Crystal & Symmetry & System & Method & Remark & Result \\
\hline
Si4GeC3 & P-43m & N substituting for C, 8.33% N & PBE & - & electronic density of states near the Fermi level (within about 0.4 eV) 0.066 states/eV per atom \\
trigonal Ge11Si & P3m1 & neutral Cu interstitial, 36-atom supercell & PBE0 & doubtful & total magnetization of the cell 0.996 μ_B \\
L12 MnNi3 & Pm-3m & (111) face, slab thickness = 8.2 Å & PBEsol & - & E_vac − E_F 4.63 eV \\
Ga2Al3As2Sb3 & Cm & - & LDA & - & formation enthalpy -0.22 eV atom⁻¹ \\
Ru & - & (10-10) face, slab thickness = 9.3 Å & PBEsol & - & mean nearest-neighbour distance 2.592 Å; separation of the film's two opposite outermost atomic planes 7.528 Å; shortest interatomic distance 2.573 Å \\
GeSi5N8 & Pm & - & LDA & - & theoretical widest band gap in the vicinity of the Fermi level 3.888 eV; theoretical E_gap (HOMO-LUMO) 3.888 eV \\
orthorhombic InS & Pnnm & (001) surface, 5.9 Å film & PBE+D4 & - & IP 5.44 eV \\
trigonal NbMoSSe3 & P3m1 & neutral Mo-on-Se antisite (site 3 of 3), 24-atom host supercell, chemical potentials taken from the elemental phases & PET-OMAD-S (machine-learned potential) & doubtful: it includes the strain energy of another functional's geometry & defect formation enthalpy ΔH_f 3.93 eV \\